Calculated properties

LDA gives Y2HfGa2 (100) [P4/mbm] (film thickness 18.2 Å) a WF of 3.35 eV.